DFT results

Crystal & Case & Theory & Remark & Energy of the transition state relative to the neutral dangling bond alone and H2S in the gas [eV] \\
\hline
silicon dangling bond backed by one germanium, one oxygen and one silicon atom near the interface of HfO$_{2}$/SiO$_{2}$ on Si$_{0.75}$Ge$_{0.25}$(001) strained to the silicon lattice & 0.6 Å into the Si0.75Ge0.25 from interface 1, the upper (001) face of Si0.75Ge0.25 against SiO2, total charge 0, reaction: Si• + H2S → Si-SH + H & HISS & one path at one site in one model; the released atom ends up bonded, not free; an end point may not be fully relaxed; more than one step, with one saddle converged; not checked against measurements & 1.37 \\